Formula  Symmetry  Case  Functional  Remark  Result
(11-20)-plane 180° domain wall of wz-Zn0.750Cd0.250O  -  the armchair inversion boundary, one random arrangement of 240 sites  r²SCAN on r²SCAN+rVV10 geometries  not checked against measurements  domain wall formation energy (DWE) 172 mJ/m²; mean Eb for domain wall motion by one step, wall kept flat 118 mJ/m²
B-Ta2O5  C2/c, #15  strontium atom occupying a tantalum lattice site  r²SCAN with HSE06 band edges  -  highest stable charge state 3 e; lowest thermodynamically stable charge state -3 e
gaseous HfF3(thf)  -  name: trifluoro(tetrahydrofuran)hafnium  ωB97M-V//ωB97X-D3(BJ)  not checked against measurements  adiabatic EA 0.53 eV
Al2O3 (amorphous, 7.2 surface OH per nm²)  -  F atom (in CHF2; bonded to C; one of 2 alike) of reacted CF2 (turned into CH2F2O (with H2O from the slab, with no bond to the surface)), coverage 0.90 per nm²  PBEsol ΔSCF on r²SCAN+rVV10 geometries  its lab check passed, but had no case like this; one small patch, and a learned potential made the glass; the surface is metastable, as it has a lower form; other products may be lower  BE(F 1s) relative to E_vac of the surface prior to adsorption (single-line experimental calibration) 693.37 eV
Sr substituting for Hf at the 180° domain wall on (100) in ferroelectric orthorhombic (Pca2_1) HfO2  -  with the tetragonal pattern reversed and the polar layers in register, charge -2, defect at (0, 0, 0) of the non-polar parent's cell, one defect per 51 Å² of wall  r²SCAN on r²SCAN+rVV10 geometries  not checked against measurements; uncorrected for its images' field, which can attract the wall  binding energy of the defect to the domain wall, positive for attraction 0.332 eV; abs(E_domain 1 − E_domain 2) of the defect 0.004 eV
gaseous vinyltrimethylsilane (SiMe3(vinyl))  -  C atom (bonded to 2 H and C), isolated molecule  r²SCAN ΔSCF on r²SCAN+rVV10 geometries  -  C 1s BE (vs. E_vac, one-point calibration to experiment) 290.19 eV; C 1s binding energy shift relative to C bonded to 4 H in gas-phase CH4 -0.65 eV; initial-state C 1s chemical shift referenced to C bonded to 4 H atoms in the free CH4 molecule 0.60 eV; final-state contribution to the C 1s core-level shift relative to C bonded to 4 H in gas-phase CH4 -1.25 eV
bulk wurtzite Al0.67Sc0.33N  -  ordered alloy with zigzag chains of the rarer cation, at +2% biaxial strain in its (0001) plane  TASK on r²SCAN+rVV10 geometries  not checked against measurements  computed energy band gap 3.35 eV
t-ZrO2:La (P42/nmc) with 12.5% La on the cation sublattice and 3.12% charge-compensating V_O on the O sublattice  -  clamped to the polar phase's (111) plane at +2% biaxial strain, in its own lowest orientation, one quasi-random Zr28La4O62 cell  PBEsol  the same calculation in r2SCAN+rVV10 missed its lab check; the tetragonal cell is distorted, and is tetragonal only on average  average clamped static dielectric constant 29.4; clamped out-of-plane static dielectric constant, with the fourfold axis tilted about 55° from the normal 26.2; smallest principal component of the clamped static dielectric tensor 23.4; middle eigenvalue of the static dielectric tensor at fixed strain 30.9; largest principal static εr at constant strain 33.9
gas-phase ion-pair formation e⁻ + Mo(NtBu)2H2 → Mo(NtBu)2H⁺ + H⁻ + e⁻  -  -  r²SCAN-D4//ωB97X-D3(BJ)  not checked against measurements  thermochemical onset at 0 K 8.84 eV
the gas-phase reaction BH2F → BH + HF  -  -  PBE0-D3(BJ)  not checked against measurements  ΔH(298 K) of reaction 505.1 kJ mol⁻¹; reaction entropy at 298 K and 1 bar 123 J/(mol K)
clean Ru(0001) surface  -  F atom (bonded to 3 Ru of the surface; one of 3 alike) of reacted SF6 (split into F3S (on Ru) and 3 × F (on Ru)), coverage 0.99 per nm²  r²SCAN on r²SCAN+rVV10 geometries  other products may be lower  Bader charge on F in the ground state -0.66 e; Bader atomic charge q(F) in the core-hole final state, hole charge counted -0.05 e; Bader electrons gained by the adsorbate upon core-hole creation (overestimates the charge transfer) 0.47
clean AlN(11-20) surface  -  reaction GaCH3(g) → GaCH3* (adsorption of a growth species), 1.07 nm² cell  r²SCAN+rVV10  -  shortest bond from the adsorbed Ga to the surface's N 2.03 Å; shortest bond from the adsorbed Ga to the surface's Al 2.61 Å; shortest bond from the adsorbed C to the surface's Al 2.13 Å
wurtzite-structure GaN containing 12.5 at.% lithium and 12.5 at.% phosphorus relative to total cations  -  stress-free, one quasi-random Ga36Li6P6N48 cell, single domain  HSE06  not checked against measurements  piezoelectric tensor element e33 0.29 C/m²; piezoelectric tensor element e31 -0.31 C/m²; piezoelectric tensor element e15 -0.22 C/m²; e31,f piezoelectric coefficient of a substrate-clamped film -0.39 C/m²
molybdenite (MoS2)  P6_3/mmc, #194  nitrogen interstitial defect  r²SCAN+rVV10  the spin is unsure; a lower state may be missing  number of unpaired spins in charge state 0 1; number of unpaired spins in charge state -1 0.0; on-site magnetic moment of N in the 0 charge state, integrated over the PAW sphere 0.03 μ_B
amorphous HfO2 MIM capacitor with Ru(0001) electrodes  -  Ru atom (bonded to 9 Ru at 2.56 to 2.78 Å; in the electrode's outer plane) in a stack  r²SCAN ΔSCF  atoms' shifts narrowly missed their lab check; one small model of the interface; the stack has a lower, rebuilt form  Ru 3d BE shift vs. RuO4(g) (solid from EF, gas from E_vac) -15.56 eV; EB(Ru 3d) − mean EB(Ru 3d, electrode interior) -0.42 eV
gas-phase reaction GeH3Me → GeH2Me + H  -  -  a collision-limit estimate on r²SCAN-D4//PBE0-D3(BJ)  not checked against measurements  upper limit of log10 k∞ (k∞ in s⁻¹) at 200 °C -20.7; upper limit of log10 k∞ (k∞ in s⁻¹) at 300 °C -14.0; upper limit of log10 k∞ (k∞ in s⁻¹) at 400 °C -9.4
InAs  -  gallium atom occupying an indium lattice site, with the pure elements as reservoirs  r²SCAN+rVV10 with HSE06 band edges  not checked against measurements  midgap formation energy -0.02 eV; preferred defect charge q with the electron chemical potential at mid-gap 0.00 e
the gas-phase dissociative ionization e⁻ + InHBr2 → InHBr + Br⁺ + 2 e⁻  -  -  CCSD(T)//ωB97X-D3(BJ)  not checked against measurements  thermochemical onset at 0 K 15.07 eV
Co at a Σ = 13 (431)[-111] symmetric tilt GB in face-centred cubic Cu  -  substituting on the most open Cu site, one solute atom per 0.98 nm²  r2SCAN  this method missed its lab check  solute segregation energy, referenced to a substitutional site in bulk Cu (negative values favour segregation) 0.01 eV
amorphous Si3N4 surface with 4.3 NH2 and 4.3 NH groups per nm² after WCl5 reacts with N-H* to form N-WCl4* and release HCl  -  reaction WCl4* + H2 → WHCl3* + HCl, 1.16 nm² cell, gas at 10 Pa  transition-state theory on optB88-vdW//r²SCAN+rVV10  not checked against measurements; its edge-sharing tetrahedra may be unusually reactive; one patch of a glass that a learned potential made; the slab has a lower form  log10 of the site-normalised net rate (s⁻¹) at 150 °C, parallel reactions not considered -11.6; log10 of the site-normalised net rate (s⁻¹) at 250 °C, parallel reactions not considered -8.9; log10 of the site-normalised net rate (s⁻¹) at 350 °C, parallel reactions not considered -7.1; log10 of the site-normalised net rate (s⁻¹) at 450 °C, parallel reactions not considered -5.8
one Cs atom on free-standing monolayer 1H-WSe2 with one Se vacancy in the upper face  -  where it lands from below  r²SCAN+rVV10  -  net atomic charge of Cs from Bader analysis 0.89 e; site-projected moment of Cs (Hirshfeld scheme) 0.00 μ_B; total spin magnetic moment 1 μ_B; nearest-neighbor Cs–Se distance 3.48 angstrom
OH-terminated α-cristobalite SiO2(101), 4.9 single SiOH/nm²  -  reaction O-H* + WF6 → O-WF5* + HF (first ligand exchange), 1.63 nm² cell  transition-state theory on ωB97M-V//r²SCAN+rVV10  r2SCAN+rVV10 missed its lab check on barriers  log k (base 10, s⁻¹) referenced to the adsorbed state, T = 300 °C 3.8; log k (base 10, s⁻¹) referenced to the adsorbed state, T = 400 °C 4.8
MoC  P-6m2, #187  Cu dissolved, rich limits set by the pure elements or spontaneous vacancies, ignoring other compounds  optB86b-vdW on r²SCAN geometries  not checked against measurements  equilibrium interstitial diffusion activation energy Q in the Mo-rich limit, measured from its lowest-energy site 4.35 eV; equilibrium interstitial diffusion activation energy Q in the C-rich limit, measured from its lowest-energy site 4.80 eV
4H-SiC  -  hydrogen interstitial defect paired with an oxygen atom occupying a carbon lattice site, 4H polytype, charge -1, C1 symmetry, local vibrational mode: the 3rd highest of 4, a bend or wag of H across its bonds to Si and Si  PBEsol at r²SCAN's lattice  -  ω_harm 1188 cm^-1